Calculated properties

Crystal	Symmetry	Theory	Result
Hg3VS2F6	C2/m	r²SCAN+U+rVV10	electron effective mass 6.00 m_0
Y8CoCu2	C2/m	r2SCAN meta-GGA	magnetization 0.038 T; spin polarization ratio at the Fermi level 29 %